- gas-phase ion-pair formation e⁻ + SiMe2F2 → SiMeF2⁺ + CH3⁻ + e⁻: PBE0-D3(BJ)//ωB97X-D3(BJ) (remark: not checked against measurements) thermodynamic threshold (T = 0 K) 11.85 eV
- gas-phase dissociation In(EtCp)Me2⁻ (rearranged) → InMe2 + EtCp⁻: ωB97M-V//ωB97X-D3(BJ) (remark: not checked against measurements) dissociation energy (T = 0 K) 1.39 eV
- CH₃N(C)CH₂CNC on the (111) surface of nickel: r²SCAN+rVV10//rev-vdW-DF2 (remark: the same calculation in rev-vdW-DF2 missed its lab check) E_form (ref. CH₄(g), NH₃(g), H₂(g)) 7.75 eV
- single Pd atom on free-standing monolayer 1H-MoS₂ with a V_MoS3 vacancy complex (one Mo and three neighbouring S, cut from the upper face), at the top of the penetration barrier: r²SCAN+rVV10 structural deformation energy of the sheet 0.47 eV
- the aqueous cleavage of the Si-C bond of SiF-CH2 at a corner of the cage Si4(CH2)6, whose other corners bear H (a cluster model of SiC) by HF, 3 further explicit waters, etchant at 1 mol/L, associative path: r²SCAN-D4/SMD//B3LYP-D4 (remark: this method missed its lab check) free energy of the pre-reaction complex with respect to the isolated reactants at 25 °C 28.1 kJ mol⁻¹, ΔG of the adduct intermediate with respect to the separate reactants at 25 °C 125.9 kJ mol⁻¹, ΔG‡ of TS2 for Si–C cleavage with 2 H transfers at 25 °C, measured from the separated reactants 160.9 kJ mol⁻¹, ΔG_PC relative to isolated reactants (T = 25 °C) -61.6 kJ mol⁻¹
- hcp Ru, substitutional phosphorus: r²SCAN (remark: the same calculation in PBEsol missed its lab check) relaxation volume -1.4 Å³, formation energy sensitivity to equibiaxial tensile strain in the (001) plane, ∂E_form/∂ε 46 meV/%, ∂E_form/∂ε for [100] uniaxial loading with free lateral relaxation, tensile strain positive 17 meV/%
- amorphous Si₄₂C₁₀O₆₄ cell representing H-free SiOC with 9 at.% C, reaction Si-O + HF → Si-F + H-O of one molecule with one Si-O bond, one typical bond, r = 1.61 Å, θ(Si–O–Si) = 122°, nearest neighbors of attacked Si: 4 O, of leaving O: 2 Si: rev-vdW-DF2 on r²SCAN+rVV10 geometries (remark: the same calculation in r2SCAN+rVV10 missed its lab check on reaction energies; the glass is a bond-switching model; the attacked bond doesn't fully break) ΔE_r with respect to the isolated gas molecule and the empty glass host (exothermic if < 0) 0.16 eV
- Ir_3 cluster on W(110) with a 1/2 ML (2×1) O overlayer in threefold hollows, lowest-energy motif found, surface reactions not excluded: RPBE (remark: the same calculation in r2SCAN+rVV10 missed its lab check; may include a change of the surface itself; it reacts with the surface, and a lower structure may well be missing) island binding energy per atom with respect to well-separated adatoms (> 0 if bound) 0.61 eV, excess energy per atom relative to the bulk metal 0.54 eV, E_bind per atom, free-atom reference (positive = stable) 5.98 eV
- Si dangling-bond center (•Si≡N3) with its Si replaced by Sb near the interface between SiO₂ and the underlying Si₃N₄, depth in a-Si₃N₄ = 6.8 Å, relative to interface 1: r²SCAN (remark: one site in one model; not checked against measurements) passivation reaction energy (negative if exothermic) exchanging atoms with rhombohedral Sb and Si (Fermi level at mid-gap of amorphous Si3N4) 2.85 eV
- α-cristobalite SiO₂(101) with OSiMe3 and OH coverages of 2.4 and 2.4 nm⁻², O atom (in C5H2F6O2; bonded to H and C; donating an H bond to O) of reacted hexafluoroacetylacetone (enol) (turned into C6H5F6O2 (with CH3 from the slab, on Si)), at a coverage of 0.61/nm²: HSE06 ΔSCF on r²SCAN+rVV10 geometries (remark: its lab check passed, but had no case like this; one of several forms of this termination; other products may be lower) E_B(O 1s) (adsorbate-free surface E_vac = 0, calibrated to one experimental line) 538.27 eV, O 1s binding energy shift relative to the substrate peak 1.04 eV
- a Ga dangling bond (backed by three N) near the interface of SiO2 on the polar faces of Al0.25Ga0.75N, 0.6 Å into the Al0.25Ga0.75N from interface 1, the metal face, (0001), of Al0.25Ga0.75N against SiO2, total charge 0, reaction: Ga• + H2O → Ga-OH + H: r²SCAN (remark: one path at one site in one model; the released atom ends up bonded, not free; may include a change elsewhere in the stack; the reactants have a lower arrangement; not checked against measurements) energy barrier from the initial state to the transition state 1.58 eV
- the reaction Ir(CH3CH(CH2)CH3)F5* → Ir(CH3C(CH2)CH3)F5* + H* on Al/Ir-terminated IrAl(110): rev-vdW-DF2 C-H bond length in the transition state (breaking bond) 2.15 Å, abs(ν_imag) at the TS, rigid slab 76 1/cm, net Bader charge of the adsorbate at the transition state -1.87 e, ZPE(TS) − ZPE(reactant state) -0.16 eV
- β-Si₃N₄, rhodium interstitial defect, lowest formation energy configuration for each q: HSE06 (remark: the supercell may bias an open shell's anisotropy; not checked against measurements) CTL (0/-1) referenced to the valence band edge, cell volume changed hydrostatically by -1.5% 3.857 eV, CTL (0/-1) referenced to the valence band edge, cell volume changed hydrostatically by +1.5% 3.881 eV, thermodynamic transition level ε(0/-1) relative to the valence band maximum under -2% biaxial strain in the (001) plane 3.646 eV, thermodynamic transition level ε(0/-1) relative to the valence band maximum under +2% biaxial strain in the (001) plane 4.045 eV, (0/-1) charge transition level above the VBM at +1% strain under uniaxial stress along [100], most favorable defect orientation 3.913 eV
- cubic RuSi (space group Pm-3m, no. 221), copper-for-ruthenium substitution: PBEsol + defect scattering theory (remark: not checked against measurements) residual resistivity per atomic percent in the dilute limit 2.30 μΩ cm per at.%
- diamond cubic Si, diffusion of silicon-site tellurium via silicon vacancies, path: the lowest for long-range travel, charge 0: GGA-PBEsol (remark: a change of spin could lower the barrier; the same calculation in r2SCAN missed its lab check) ΔV_m (> 0 if the migration barrier rises under compression) -8.0 Å³, strain derivative of the migration barrier for biaxial strain in the (001) plane (tensile positive), minimum over orientations 22 meV/%, highest slope of migration energy vs. tensile biaxial strain in the (001) plane among hop orientations 122 meV/%, (∂E_m/∂ε)_min over orientations, uniaxial stress along [110], tension positive -26 meV/%, maximum strain derivative of the migration barrier over orientations, uniaxial stress along [110] (tensile strain positive) 75 meV/%
- a-Ta₂O₅ (4.7 OH/nm²), HfCl4 adsorbed, surface cell area 1.27 nm²: optB88-vdW//r²SCAN+rVV10 (remark: not checked against measurements; one patch of a glass that a learned potential made; the slab has a lower form) molecular ΔE_ads (negative for binding) -2.10 eV